r²SCAN predicts that MgSnP2 (I-42d) has a density of 3.40 g/cc, an energy above the lowest-energy combination of other phases of -10 meV per atom and a cohesive energy Ec of 3.35 eV per atom.